Computed values

compound & case & functional & remark & result \\
\hline
a free-standing (001) film of 6 cation layers cut from monoclinic (P21/c) ZrO2 & 2×1 cell, bare, doped with 2 In for Zr and 1 O vacancy per 54 Å² cell, dopants in the middle layers & PBEsol on r2SCAN+rVV10 geometries & not checked against measurements; the doped film is only metastable & solution energy (taking up bixbyite In2O3 and giving off monoclinic ZrO2) 0.894 eV per In; magnitude of the change on doping in the vacuum-level step 0.29 eV \\
slab model of the orthorhombic Pca21 HfO2 (100) surface (free-standing, 6 cation layers) & polar axis along c, 1×2 supercell, clean surfaces, 2 In substituting for Hf in the second cation layer, 1 O vacancy, both per 51 Å² supercell & PBEsol on r2SCAN+rVV10 geometries & not checked against measurements & solution energy (taking up bixbyite In2O3 and giving off monoclinic HfO2) 0.680 eV per In; change on doping in the vacuum-level step (face near the dopants minus far face) -0.34 eV \\